Calculated properties

DFT-LDA run on GeBiSbS4 in R3m finished: ΔH_f = -0.3 eV atom⁻¹
PW91 run on HfMo2N3 in C2/m, C2/m ordering, 33% unlike pairs (remark: doubtful: it includes the strain energy of another functional's geometry) finished: ΔH_f = -0.8 eV atom⁻¹
GGA-PBE run on HfTi3CN3 in Amm2 (remark: doubtful: it includes the strain energy of another functional's geometry) finished: ΔH_f = -1.6 eV atom⁻¹
vdW-DF-cx run on CdZrO2Br2 in P4mm (remark: doubtful: it includes the strain energy of another functional's geometry) finished: ΔH_f = -2.3 eV atom⁻¹